First-principles data

gas-phase ligand exchange Ru(acac)2(CO)2 + Al(CH3)3 → Ru(acac)(CH3)(CO)2 + Al(acac)(CH3)2, acac: acetylacetonate | transition-state theory with Eckart tunneling on ωB97M-V//ωB97X-D3(BJ) (ωB97X-V for some structures) (remark: not checked against measurements) | log10 of the reaction efficiency k/k_coll at 100 °C in the high-pressure limit -8.9 | log10 of the reaction efficiency k/k_coll at 200 °C in the high-pressure limit -8.3 | log10 of the reaction efficiency k/k_coll at 300 °C in the high-pressure limit -7.9 | log10 of the reaction efficiency k/k_coll at 400 °C in the high-pressure limit -7.6
ferroelectric orthorhombic hafnium oxide, (V_{O} + Si_{Hf}) complex, charge -1, spin 1/2, on the O site with 3 Hf at a mean 2.10 Å, about C1 symmetry, nucleus: O with 3 Hf at 2.05 to 2.11 Å, 3.01 Å from the atom with the most spin | PBEsol on HSE06 geometries (remark: the electron may be partly the host's own) | isotropic ¹⁷O hyperfine constant A_iso -9.04 MHz | anisotropic ¹⁷O hyperfine coupling constant b (A∥ = a + 2b) -1.33 MHz | ¹⁷O C_Q 1.45 MHz | local spin population from Voronoi analysis 0.021 electrons